Simulation summary

Formula; Space group; Theory; Remark; E_mix (ref. BaMg2AuSi and BaMg2AgSi, both I4mm) [meV per atom]
Ba2Mg4AgAuSi2; Amm2; HSE06 hybrid DFT; doubtful: it includes the strain energy of another functional's geometry; -0.238